Computed values

GGA-PBE predicts that BaCaTi2O6 (P4mm) (on the lattice of BaSrTi2O6) has a softest optical mode frequency at q = 0 (negative if unstable) of -50.45 cm⁻¹, a relative permittivity ε<sub>r</sub> (electronic contribution, averaged over directions) of 5.743, an orientationally averaged refractive index in the long-wavelength limit of 2.396 and a birefringence (n<sub>e</sub> − n<sub>o</sub>) of -0.156.

MACE-MPA-0+D3(BJ) (machine-learned potential) predicts that B20 CoSi has a softest optical mode frequency at q = 0 (negative if unstable) of 197.5 cm⁻¹.